First-principles data

Ba2AgB2O6 (C2/m), C substituting for B, 1 in 6 by DFT (PBEsol) => substitution energy E$_{sub}$ 1.75 eV
trigonal Cr$_{2}$SbTe$_{6}$(11$\bar{2}$0) surface (P$\bar{3}$1m, trigonal), film 7.0 angstroms in thickness by DFT (PBEsol) (remark: not the ground state) => average nearest-neighbor distance ⟨d$_{NN}$⟩ 2.593 Å, z$_{max}$ − z$_{min}$ of the slab's atomic positions 6.045 Å, minimum interatomic distance 2.515 Å
tetragonal Au$_{5}$Co (P4/mmm, tetragonal) by r2SCAN meta-GGA => E$_{form}$ 0.06 eV atom⁻¹
Ag$_{2}$Pd$_{3}$Pt, (001) thin film, approximately 8 Å thick, indexed in the unit cell of the ordered structure by HSE06 hybrid DFT => work function Φ 4.81 eV